Calculated properties

Task: estimate the PET-OMat-S+D3(BJ) (machine-learned potential) result for W2Mo2S3Se5 in Cm, monoclinic (-1% equibiaxial strain in (100)).
Answer: E(ε) − E(0) 2.634 meV/atom and mean in-plane stress σ∥ (positive = tensile) -2.301 GPa

Q: What does DFT (PBEsol) give for InAlAsBi in Pmm2, orthorhombic (-3% equibiaxial strain in (100))?
A: The E(ε) − E(0) is 16.09 meV/atom and the mean in-plane stress σ∥ (positive = tensile) is -2.862 GPa.

Task: estimate the DFT (PBEsol) result for KLiSnN2 in P-4m2, tetragonal (-1% equibiaxial strain in (100)).
Answer: E(ε) − E(0) 1.539 meV/atom and mean in-plane stress σ∥ (positive = tensile) -1.258 GPa

Q: What does DFT (PBEsol) give for SrHfO3 in P4/mbm (-0.75% uniaxial strain along [110])?
A: The E(ε) − E(0) is 0.753 meV/atom and the uniaxial tensile stress (negative in compression) is -2.159 GPa.

Task: estimate the DFT (PBEsol) result for GeSiO4 in Cmmm, orthorhombic (uniaxially strained by -2.4% along [100]).
Answer: E(ε) − E(0) 8.033 meV/atom and uniaxial tensile stress (negative in compression) -12.77 GPa

Task: estimate the EAM (force field) result for beta-Ta in P42/mnm (-1% biaxial strain in the (001) plane).
Answer: E(ε) − E(0) 3.856 meV/atom and mean in-plane stress σ∥ (positive = tensile) -3.436 GPa

Task: estimate the DFT (PBEsol) result for cubic hafnium pyrovanadate in Pa-3, cubic (ε_biax = +2.4% in the (111) plane, all other strains zero).
Answer: E(ε) − E(0) 11.55 meV/atom and mean in-plane stress σ∥ (positive = tensile) 4.783 GPa

Q: What does DFT (PBE) give for Ge2TeSe in R3m, rhombohedral (-3% equibiaxial strain in (0001))?
A: The E(ε) − E(0) is 14.01 meV/atom and the mean in-plane stress σ∥ (positive = tensile) is -2.898 GPa.

Task: estimate the PET-OMAD-S (machine-learned potential) result for cubic tungsten trioxide (+1% equibiaxial strain in (001)).
Answer: E(ε) − E(0) 5.417 meV/atom and mean in-plane stress σ∥ (positive = tensile) 6.127 GPa

Task: estimate the MACE-MPA-0 (machine-learned potential) result for Cr3SnO8 in C2/m, monoclinic (+1.5% equibiaxial strain in (001)).
Answer: E(ε) − E(0) 3.266 meV/atom and mean in-plane stress σ∥ (positive = tensile) 3.245 GPa

Q: What does PET-MAD-S 1.6 (machine-learned potential) give for TiSn3O8 in Immm, orthorhombic (uniaxially strained by -3% along [100])?
A: The E(ε) − E(0) is 11.48 meV/atom and the uniaxial tensile stress (negative in compression) is -10.57 GPa.

Q: What does SevenNet-l3i5 (machine-learned potential) give for CaCdMo2O8 in I-4, tetragonal (-1% equibiaxial strain in (100))?
A: The E(ε) − E(0) is 1.007 meV/atom and the mean in-plane stress σ∥ (positive = tensile) is -1.207 GPa.